* orthorhombic La3Pt2Al9 in Immm: DFT (r2SCAN) real part of the dielectric function at 633 nm 0.82, absorptive part ε_2 of the complex permittivity for 633 nm light 26
* LuRh4B4 in I41/acd: DFT (r2SCAN) imaginary part of the dielectric constant due to interband transitions at 0.5 eV 86, imaginary part of the dielectric constant due to interband transitions at 0.75 eV 47, imaginary part of the dielectric constant due to interband transitions at 1 eV 25, imaginary part of the dielectric constant due to interband transitions at 1.25 eV 22, imaginary part of the dielectric constant due to interband transitions at 1.5 eV 26, imaginary part of the dielectric constant due to interband transitions at 2 eV 21
* tetragonal CoPd2 in I4/mmm: DFT (r2SCAN) real part of the dielectric function at 633 nm -13, absorptive part ε_2 of the complex permittivity for 633 nm light 22
* monoclinic CsU(PO4)2 in C2/m: r2SCAN+U elastic stiffness C44 13.0 GPa, elastic stiffness C55 11.2 GPa, elastic stiffness C66 19.7 GPa, elastic stiffness C15 -6.6 GPa, elastic stiffness C25 -4.8 GPa, elastic stiffness C35 -2.7 GPa